DFT results

When the (11-20) surface of SrTiSn3 (P63/mmc) (10.4 Å film) is calculated with DFT-r2SCAN, the DOS within ~0.2 eV of E_F is 0.661 states/eV per atom.

We ran DFT-PBEsol on a (100)-oriented slab of ZrRu2Si2 (around 8 Å in thickness, indices relative to the ordered structure's axes, outermost Ru exchanged for Co) and found that its DOS within ~0.2 eV of E_F is 0.688 states/eV per atom.

We ran DFT-PBEsol on the (110) face of tetragonal V5Cr3 (P4/mmm) (6.1 Å thick film) and found that its DOS within ~0.2 eV of E_F is 1.281 states/eV per atom.

When the (010) face of orthorhombic WRhPt (Imm2) (9.7 Å thick film) is calculated with DFT-HSE06, the DOS within ~0.2 eV of E_F is 0.664 states/eV per atom.

We ran DFT-HSE06 on the (100) surface of TaPt2Ni (Pmmn) (6.6 Å film) and found that its DOS within ~0.2 eV of E_F is 0.259 states/eV per atom.

We ran DFT-r2SCAN on the (100) surface of NbPt6Ni2 (C2/m) (16.5 Å film) and found that its DOS within ~0.2 eV of E_F is 0.882 states/eV per atom.

When an ultrathin sheet of monoclinic Ga4S3Te3 (Cm) (layer number N = 1) is calculated with r2SCAN+D3(BJ), the DOS within ~0.2 eV of E_F is 0.144 states/eV per atom.

When the (11-20) face of rhombohedral Hf2GaN (R-3m) (7.9 Å thick film) is calculated with DFT-r2SCAN, the DOS within ~0.2 eV of E_F is 0.473 states/eV per atom.